## tetragonal Pb₂HfTiO₆ in I4mm
r2SCAN+U results
mass per unit volume: 9.15 g/cm^3
formation energy ΔE_cp relative to the most competing phases: 24 meV per atom

## orthorhombic ScCuIn₂ in Cmcm
r²SCAN results
mass per unit volume: 7.12 g/cm^3
formation energy ΔE_cp relative to the most competing phases: 58 meV per atom
cohesive energy: 3.51 eV/atom
Fermi-level density of states: 0.44 per eV per atom

## rhombohedral ScSbSe₃ in R3m
r2SCAN+D4 results
mass per unit volume: 5.23 g/cm^3
formation energy ΔE_cp relative to the most competing phases: 43 meV per atom

## Zn2TiO4 in Imma
r²SCAN results
mass per unit volume: 5.34 g/cm^3
formation energy ΔE_cp relative to the most competing phases: 31 meV per atom
cohesive energy: 5.05 eV/atom
lab value: Zn2TiO4 (spinel, Fd-3m): density 5.12 g/cm³

## orthorhombic InAsS₃ in Cmc2₁
r2SCAN+rVV10 results
mass per unit volume: 4.36 g/cm^3
formation energy ΔE_cp relative to the most competing phases: 38 meV per atom
cohesive energy: 3.41 eV/atom

## Cs2CaCl4 in I4/mmm
r²SCAN results
mass per unit volume: 2.97 g/cm^3
formation energy ΔE_cp relative to the most competing phases: 0 meV per atom
cohesive energy: 3.76 eV/atom

## AgIn4GaSe8 in P-42m
r2SCAN+rVV10 results
mass per unit volume: 5.42 g/cm^3
formation energy ΔE_cp relative to the most competing phases: 10 meV per atom
cohesive energy: 3.35 eV/atom

## orthorhombic V₄GaSnC₂ in Pmmn
r²SCAN results
mass per unit volume: 6.90 g/cm^3
formation energy ΔE_cp relative to the most competing phases: 23 meV per atom
cohesive energy: 5.49 eV/atom
Fermi-level density of states: 0.51 per eV per atom

## triclinic Ba₈SrAu₄ZrO₁₆ in P1
r²SCAN results
mass per unit volume: 7.11 g/cm^3
formation energy ΔE_cp relative to the most competing phases: 137 meV per atom
cohesive energy: 4.92 eV/atom

## orthorhombic NiPt₃O₆ in Cmmm
r2SCAN+U results
mass per unit volume: 11.01 g/cm^3
formation energy ΔE_cp relative to the most competing phases: -21 meV per atom

## hexagonal WNiP₂ in P6₃/mmc
r²SCAN results
mass per unit volume: 9.42 g/cm^3
formation energy ΔE_cp relative to the most competing phases: -46 meV per atom
cohesive energy: 5.35 eV/atom
Fermi-level density of states: 0.24 per eV per atom

## rhombohedral GaAlP₂ in R3m
r2SCAN+rVV10 results
mass per unit volume: 3.25 g/cm^3
formation energy ΔE_cp relative to the most competing phases: 3 meV per atom
cohesive energy: 4.09 eV/atom

## tetragonal Ti₄TaAl₃ in P4/mmm
r²SCAN results
mass per unit volume: 5.73 g/cm^3
formation energy ΔE_cp relative to the most competing phases: 34 meV per atom
cohesive energy: 5.02 eV/atom
Fermi-level density of states: 0.67 per eV per atom

## rhombohedral SrGa₂O(BO₃)₂ in R3̄c
r²SCAN results
mass per unit volume: 3.41 g/cm^3
formation energy ΔE_cp relative to the most competing phases: 45 meV per atom
cohesive energy: 5.84 eV/atom

## cubic perovskite BaNbO3 in Pm-3m
HSE06 results
mass per unit volume: 6.80 g/cm^3
formation energy ΔE_cp relative to the most competing phases: 6 meV per atom

## monoclinic Mo₂CuP in C2/m
r²SCAN results
mass per unit volume: 8.89 g/cm^3
formation energy ΔE_cp relative to the most competing phases: 124 meV per atom
cohesive energy: 4.87 eV/atom
Fermi-level density of states: 0.66 per eV per atom

## monoclinic Y₄C₂I₅ in C2/m
r2SCAN+rVV10 results
mass per unit volume: 5.39 g/cm^3
formation energy ΔE_cp relative to the most competing phases: 22 meV per atom
cohesive energy: 4.90 eV/atom
Fermi-level density of states: 0.16 per eV per atom

## HoIn15Sb16 in Cm
r2SCAN+rVV10 results
mass per unit volume: 5.67 g/cm^3
formation energy ΔE_cp relative to the most competing phases: 59 meV per atom

## cubic La₂Pt₂O₇ in Fd3̄m
r²SCAN results
mass per unit volume: 8.85 g/cm^3
cohesive energy: 5.66 eV/atom

## cubic Nb₆Ni₁₆Ge₇ in Fm3̄m
r²SCAN results
mass per unit volume: 9.09 g/cm^3
formation energy ΔE_cp relative to the most competing phases: 3 meV per atom
cohesive energy: 5.22 eV/atom
Fermi-level density of states: 0.64 per eV per atom

## orthorhombic WTc₂Ru₅ in Amm2
r²SCAN results
mass per unit volume: 13.18 g/cm^3
formation energy ΔE_cp relative to the most competing phases: 13 meV per atom
cohesive energy: 6.55 eV/atom
Fermi-level density of states: 0.91 per eV per atom

## tetragonal LaIr₂As₂ in P4/nmm
r2SCAN+rVV10 results
mass per unit volume: 12.09 g/cm^3
formation energy ΔE_cp relative to the most competing phases: 4 meV per atom
cohesive energy: 6.01 eV/atom
Fermi-level density of states: 0.44 per eV per atom

## monoclinic Cu₂ZnSiO₄ in Pc
r²SCAN results
mass per unit volume: 5.29 g/cm^3
formation energy ΔE_cp relative to the most competing phases: 148 meV per atom
cohesive energy: 4.76 eV/atom

## tetragonal Mo₄FeB₃ in I4/mcm
r²SCAN results
mass per unit volume: 8.80 g/cm^3
formation energy ΔE_cp relative to the most competing phases: 24 meV per atom
cohesive energy: 6.11 eV/atom
Fermi-level density of states: 0.47 per eV per atom

## triclinic Y₆Bi₁₇TiO₃₆ in P1
r²SCAN results
mass per unit volume: 7.62 g/cm^3
formation energy ΔE_cp relative to the most competing phases: 99 meV per atom
cohesive energy: 4.79 eV/atom

## Pb3Te2Br2 in R-3m
vdW-DF-cx results
mass per unit volume: 7.14 g/cm^3
formation energy ΔE_cp relative to the most competing phases: 27 meV per atom

## HfNi2Si2 in I4/mmm
r²SCAN results
mass per unit volume: 8.76 g/cm^3
formation energy ΔE_cp relative to the most competing phases: -8 meV per atom
cohesive energy: 5.78 eV/atom
Fermi-level density of states: 0.47 per eV per atom

## triclinic Zr₁₅N₁₆ in P1̄
PBEsol results
mass per unit volume: 7.07 g/cm^3
formation energy ΔE_cp relative to the most competing phases: 2 meV per atom
Fermi-level density of states: 0.29 per eV per atom

## orthorhombic NiTiTe₂ in Cmce
r2SCAN+rVV10 results
mass per unit volume: 6.63 g/cm^3
formation energy ΔE_cp relative to the most competing phases: -30 meV per atom
cohesive energy: 4.38 eV/atom
Fermi-level density of states: 0.26 per eV per atom

## V2RuOs in Fm-3m
r²SCAN results
mass per unit volume: 12.05 g/cm^3
formation energy ΔE_cp relative to the most competing phases: 26 meV per atom
cohesive energy: 6.27 eV/atom
Fermi-level density of states: 0.90 per eV per atom

## monoclinic Co₃Ni₅ in P2/m
r²SCAN results
mass per unit volume: 9.23 g/cm^3
formation energy ΔE_cp relative to the most competing phases: 17 meV per atom
cohesive energy: 4.66 eV/atom
Fermi-level density of states: 0.88 per eV per atom

## rhombohedral Ti₅Al₂C₃ in R3̄m
r²SCAN results
mass per unit volume: 4.16 g/cm^3
formation energy ΔE_cp relative to the most competing phases: 0 meV per atom
cohesive energy: 6.19 eV/atom
Fermi-level density of states: 0.31 per eV per atom